{"formula": "PdNi", "sg": "R-3m", "case": "started as CuPt type", "xc": "DFT-PBE", "enthalpy of formation [eV/atom]": 0.1}
{"formula": "RhPd", "sg": "P4/mmm", "case": "-3.6% uniaxial strain along [110]", "xc": "MACE-MPA-0 (machine-learned potential)", "frequency of the lowest Γ-point optical mode (negative values denote imaginary frequencies) [cm⁻¹]": 122.0}
{"formula": "Mo3WSe8", "sg": "Pmm2", "case": "ε_biax = -0.75% in the (010) plane", "xc": "PBE+D3(BJ)", "volume per atom [A^3/atom]": 19}
{"formula": "In4PAsSb2", "sg": "R3m", "case": "ε_biax = +1% in the (0001) plane", "xc": "DFT-PBEsol", "strain along the (0001) plane normal [%]": -0.610}
{"formula": "Cd2AsBr", "sg": "P3m1", "case": "(0001)-plane biaxial strain: +1%, cell clamped out of plane", "xc": "DFT-PBEsol", "frequency of the lowest Γ-point optical mode (negative values denote imaginary frequencies) [cm⁻¹]": 32.05}
{"formula": "Co2PtSi6", "sg": "Immm", "case": "ε_biax = -2.25% in the (100) plane", "xc": "DFT (LDA)", "volume per atom [A^3/atom]": 13}
{"formula": "SiC (silicon carbide)", "sg": "P3m1", "case": "[0001], [1-100] shear strain component = +2.25%", "xc": "DFT-PBEsol", "mean NN distance [angstrom]": 1.880, "shortest Si–X distance (X in the first shell) [angstrom]": 1.878, "first-shell Si bond distance (max.) [angstrom]": 1.895}
{"formula": "HfWO4", "sg": "P4/mmm", "xc": "DFT-r2SCAN", "remark": "doubtful: it includes the strain energy of another functional's geometry", "enthalpy of formation [eV/atom]": -2.7}
{"formula": "PtNi4CuAl6", "sg": "Pm", "xc": "AM05", "remark": "doubtful: it includes the strain energy of another functional's geometry", "enthalpy of formation [eV/atom]": -0.6}
{"formula": "CuBiOTe", "sg": "P4/nmm", "case": "ε_biax = +0.5% in the (001) plane", "xc": "PET-OMat-S (machine-learned potential)", "strain energy [meV atom⁻¹]": 0.386, "avg. in-plane stress (+ = tension) [GPa]": 0.615}
{"formula": "VGe3", "sg": "Pm-3n", "case": "-1.5% [111] uniaxial strain", "xc": "DFT-PBE", "calculated energy gap [eV]": 0.0}
{"formula": "LuRbTe2", "sg": "I4/mcm", "xc": "mBJ", "electron effective mass [mₑ]": 0.91}